Computed values

We ran rev-vdW-DF2 on BCl2/Mo(110) (remark: some starts fell apart, so it may be short-lived) and found that its Bader charge on the adsorbate (net) is -0.86 e, its Δφ on adsorption at 1.12 nm² per adsorbate is -0.10 eV and its harmonic ν_max of the adsorbate is 632 cm⁻¹.

We ran rev-vdW-DF2 on CH3C(C)CH/Ru(10-11) and found that its Bader charge on the adsorbate (net) is -0.88 e, its Δφ on adsorption at 0.93 nm² per adsorbate is -0.75 eV and its harmonic ν_max of the adsorbate is 3032 cm⁻¹.

When the cyclic adsorbate cyclo[CCCHCHCHCH] on an Ir(211) slab is calculated with rev-vdW-DF2, the Bader charge on the adsorbate (net) is -0.34 e, the Δφ on adsorption at 1.09 nm² per adsorbate is -0.79 eV and the harmonic ν_max of the adsorbate is 3101 cm⁻¹.

We ran r²SCAN+rVV10 on GaMe3 adsorbed on α-cristobalite SiO2(101) with 4.9 F per nm² (not dissociated, surface concentration 0.61E14 cm-2) and found that its Bader charge on the adsorbate (net, positive for electron loss) is 0.03 e and its VL shift upon adsorption is -0.01 eV.

When Hf(NEt2)4 adsorbed on Si(100)-(2×1), with one Cl on each dimer atom (not dissociated, surface concentration 0.42E14 cm-2) is calculated with r²SCAN+rVV10 (remark: the gap nearly closes, so it's sensitive to the cell and method), the Bader charge on the adsorbate (net, positive for electron loss) is 0.03 e and the VL shift upon adsorption is -0.03 eV.

When ring-C6 adsorbed on Rh(211) (ring-C6: a ring of bare carbon atoms) is calculated with rev-vdW-DF2, the Bader charge on the adsorbate (net) is -1.12 e, the Δφ on adsorption at 1.07 nm² per adsorbate is 0.16 eV and the harmonic ν_max of the adsorbate is 1107 cm⁻¹.